Simulation summary

| formula | system | functional | remark | result |
|---|---|---|---|---|
| unpassivated a-Al2O3 slab without adsorbates | MoF6 adsorbed, 1.11 nm² cell | transition-state theory on HSE06-D3(BJ)//r2SCAN+rVV10 | not checked against measurements; one patch of a glass that a learned potential made; the adsorbed molecule has a nearly broken bond | Arrhenius E_des for intact molecular desorption at 250 °C 2.40 eV; log10(k_des/s⁻¹) for molecular desorption at 150 °C -10.7; log10(k_des/s⁻¹) for molecular desorption at 250 °C -5.2; log10(k_des/s⁻¹) for molecular desorption at 350 °C -1.5; log10(k_des/s⁻¹) for molecular desorption at 450 °C 1.1 |
| amorphous SiO2 with 4.1 OH per 100 Å² of surface | SiH2I2 adsorbed, 1.45 nm² cell | transition-state theory on optB88-vdW//r2SCAN+rVV10 | not checked against measurements; one patch of a glass that a learned potential made; the slab has a lower form | Arrhenius E_des for intact molecular desorption at 250 °C 0.78 eV; log10(k_des/s⁻¹) for molecular desorption at 150 °C 7.3; log10(k_des/s⁻¹) for molecular desorption at 250 °C 9.1; log10(k_des/s⁻¹) for molecular desorption at 350 °C 10.3; log10(k_des/s⁻¹) for molecular desorption at 450 °C 11.2 |
| amorphous Si2N2O (1.7 NH2/nm², 3.4 OH/nm², 3.4 NH/nm²) | (cyclopentadienyl)tris(dimethylamido)hafnium adsorbed, 1.18 nm² cell | transition-state theory on HSE06-D3(BJ)//r2SCAN+rVV10 | not checked against measurements; one patch of a glass that a learned potential made; the slab has a lower form | Arrhenius E_des for intact molecular desorption at 250 °C 0.97 eV; log10(k_des/s⁻¹) for molecular desorption at 150 °C 8.0; log10(k_des/s⁻¹) for molecular desorption at 250 °C 10.2; log10(k_des/s⁻¹) for molecular desorption at 350 °C 11.6; log10(k_des/s⁻¹) for molecular desorption at 450 °C 12.7 |
| amorphous HfO2 with 6.7 OH per 100 Å² of surface | tetrakis(tert-butoxo)hafnium adsorbed on a full inhibitor layer of aniline (bound by aniline + OH* → C6H6N* + H2O; 4.2 per nm²), 1.19 nm² cell | transition-state theory on r2SCAN+rVV10 | not checked against measurements; crowded by its periodic images; one patch of a glass that a learned potential made; with estimated vibrations | Arrhenius E_des for intact molecular desorption at 250 °C 0.91 eV; log10(A_des / s⁻¹) for molecular desorption at 250 °C 20.8; log10(k_des/s⁻¹) for molecular desorption at 150 °C 9.9; log10(k_des/s⁻¹) for molecular desorption at 250 °C 12.0 |
| bare W(110) | WCl5 adsorbed on a full inhibitor layer of acetic acid (bound by AcOH → C2H3O2* + ½ H2; 7.4 per nm²), 1.48 nm² cell | transition-state theory on optB88-vdW//r2SCAN+rVV10 | not checked against measurements; the adsorbed precursor is ionized, so this holds only at about one per cell; with estimated vibrations | Arrhenius E_des for intact molecular desorption at 400 °C 1.17 eV; log10(k_des/s⁻¹) for molecular desorption at 250 °C 5.7; log10(k_des/s⁻¹) for molecular desorption at 400 °C 8.2; log10(k_des/s⁻¹) for molecular desorption at 550 °C 9.8 |
| pristine Ru(0001) | MoOF4 adsorbed, 1.01 nm² cell | transition-state theory on optB88-vdW//r2SCAN+rVV10 | not checked against measurements; the adsorbed molecule has a nearly broken bond | Arrhenius E_des for intact molecular desorption at 250 °C 1.81 eV; log10(k_des/s⁻¹) for molecular desorption at 150 °C -4.0; log10(k_des/s⁻¹) for molecular desorption at 250 °C 0.2; log10(k_des/s⁻¹) for molecular desorption at 350 °C 3.0; log10(k_des/s⁻¹) for molecular desorption at 450 °C 5.0 |
| a-Si3N4 surface bearing 4.3 NH2 groups and 4.3 NH groups per nm² | H2 adsorbed on a full inhibitor layer of benzotriazole (bound by benzotriazole + NH2* → C6H4N3* + NH3; 3.4 per nm²), 1.16 nm² cell | transition-state theory on optB88-vdW//r2SCAN+rVV10 | r2SCAN+rVV10 missed its lab check on layers' densities and losses; one patch of a glass that a learned potential made; the slab has a lower form | Arrhenius E_des for intact molecular desorption at 250 °C 0.10 eV; log10(k_des/s⁻¹) for molecular desorption at 150 °C 11.7; log10(k_des/s⁻¹) for molecular desorption at 250 °C 12.0; log10(k_des/s⁻¹) for molecular desorption at 350 °C 12.1; log10(k_des/s⁻¹) for molecular desorption at 450 °C 12.2 |
| pristine Mo(110) | isopropoxodimethylaluminium adsorbed, 1.12 nm² cell | transition-state theory on optB88-vdW//r2SCAN+rVV10 | not checked against measurements | Arrhenius E_des for intact molecular desorption at 250 °C 2.47 eV; log10(k_des/s⁻¹) for molecular desorption at 150 °C -9.2; log10(k_des/s⁻¹) for molecular desorption at 250 °C -3.6; log10(k_des/s⁻¹) for molecular desorption at 350 °C 0.2; log10(k_des/s⁻¹) for molecular desorption at 450 °C 2.9 |
| pristine TiN(100) | MoOF4 adsorbed on a full inhibitor layer of acetic acid (bound by AcOH → C2H3O2* + ½ H2; 5.6 per nm²), 1.78 nm² cell | transition-state theory on optB88-vdW//r2SCAN+rVV10 | not checked against measurements; each molecule is taken to wait as the bound ion; its electronic state is in doubt; the adsorbed precursor is ionized, so this holds only at about one per cell; with estimated vibrations | Arrhenius E_des for intact molecular desorption at 400 °C 1.12 eV; log10(k_des/s⁻¹) for molecular desorption at 250 °C 5.1; log10(k_des/s⁻¹) for molecular desorption at 400 °C 7.5; log10(k_des/s⁻¹) for molecular desorption at 550 °C 9.0 |
| clean C54-TiSi2(001) | tricarbonyl(trimethylenemethane)ruthenium adsorbed on a full inhibitor layer of bis(dimethylamino)dimethylsilane (bound by SiMe2(NMe2)2 → SiC4H12N* + C2H6N*; 1.3 per nm²), 1.57 nm² cell | transition-state theory on optB88-vdW//r2SCAN+rVV10 | not checked against measurements; the slab has a lower form; with estimated vibrations | Arrhenius E_des for intact molecular desorption at 250 °C 1.08 eV; log10(k_des/s⁻¹) for molecular desorption at 150 °C 6.4; log10(k_des/s⁻¹) for molecular desorption at 250 °C 8.8; log10(k_des/s⁻¹) for molecular desorption at 350 °C 10.5 |
| amorphous Ta2O5 with 4.7 OH per 100 Å² of surface | HfCl4 adsorbed on a full inhibitor layer of (dimethylamino)trimethylsilane (bound by SiMe3(NMe2) + H* → SiC3H9* + C2H7N; 3.9 per nm²), less one molecule per cell,, 1.27 nm² cell | transition-state theory on HSE06-D3(BJ)//r2SCAN+rVV10 | not checked against measurements; one patch of a glass that a learned potential made; the slab has a lower form; with estimated vibrations | Arrhenius E_des for intact molecular desorption at 250 °C 0.98 eV; log10(k_des/s⁻¹) for molecular desorption at 150 °C 5.8; log10(k_des/s⁻¹) for molecular desorption at 250 °C 8.0; log10(k_des/s⁻¹) for molecular desorption at 350 °C 9.5 |
| hydroxylated monoclinic ZrO2(-111), with 4.5 bridging OH per nm² | H2 adsorbed on a full inhibitor layer of acetic acid (bound by AcOH + OH* → C2H3O2* + H2O; 4.5 per nm²), 1.33 nm² cell | transition-state theory on optB88-vdW//r2SCAN+rVV10 | r2SCAN+rVV10 missed its lab check on layers' densities and losses | Arrhenius E_des for intact molecular desorption at 250 °C 0.13 eV; log10(k_des/s⁻¹) for molecular desorption at 150 °C 12.4; log10(k_des/s⁻¹) for molecular desorption at 250 °C 12.7; log10(k_des/s⁻¹) for molecular desorption at 350 °C 12.9; log10(k_des/s⁻¹) for molecular desorption at 450 °C 13.0 |
| bare Cu(111) | tricarbonyl(trimethylenemethane)ruthenium adsorbed on a full inhibitor layer of hexafluoroacetylacetone (enol) (bound by Hhfac → C5HO2F6* + ½ H2; 2.7 per nm²), less one molecule per cell,, 1.48 nm² cell | transition-state theory on rev-vdW-DF2//r2SCAN+rVV10 | not checked against measurements; the inhibitors move aside, over an unknown barrier; with estimated vibrations | Arrhenius E_des for intact molecular desorption at 250 °C 0.59 eV; log10(k_des/s⁻¹) for molecular desorption at 150 °C 10.6; log10(k_des/s⁻¹) for molecular desorption at 250 °C 12.0; log10(k_des/s⁻¹) for molecular desorption at 350 °C 12.9 |
| Cu2O(100) surface bearing 5.6 bridging OH groups per nm², representing the native oxide of copper | bis(ethylcyclopentadienyl)ruthenium adsorbed on a full inhibitor layer of (dimethylamino)trimethylsilane (bound by SiMe3(NMe2) + H* → SiC3H9* + C2H7N; 2.8 per nm²), less one molecule per cell,, 1.43 nm² cell | transition-state theory on optB88-vdW//r2SCAN+rVV10 | not checked against measurements; with estimated vibrations | Arrhenius E_des for intact molecular desorption at 250 °C 0.96 eV; log10(k_des/s⁻¹) for molecular desorption at 150 °C 6.8; log10(k_des/s⁻¹) for molecular desorption at 250 °C 9.0; log10(k_des/s⁻¹) for molecular desorption at 350 °C 10.5 |